Simulation summary

Calculations on the B-Ge pair (B_C–Ge_C) in C (Fd-3m) (charge 0, spin 1/2, about C3v symmetry, nucleus: C with 3 C at 1.51 to 1.52 Å and 1 Ge at 1.78 Å, 2.97 Å from the atom with the most spin, mean of 3 alike) with HSE yield an isotropic HFCC for ¹³C of 4.59 MHz, a ¹³C anisotropic hyperfine parameter b (A∥ = a + 2b) of 3.98 MHz, a spin-up minus spin-down electron count in the atom's Voronoi cell of 0.028 electrons, a net s-electron spin within the atom's projector augmented-wave sphere of 0.001 electrons and a spin-up minus spin-down p occupation in the atom's PAW sphere of 0.017 electrons.

With PBEsol on HSE06 geometries, we obtain for Mo on Si's site in 4H-SiC (P63mc) (4H polytype, charge 0, spin 1, on the quasi-cubic site of Si, about C3v symmetry, nucleus: C with 4 Si at 1.88 to 1.89 Å, 4.86 Å from the atom with the most spin, mean of 3 alike) an isotropic HFCC for ¹³C of 1.76 MHz, a ¹³C anisotropic hyperfine parameter b (A∥ = a + 2b) of 0.36 MHz and a spin-up minus spin-down electron count in the atom's Voronoi cell of 0.005 electrons.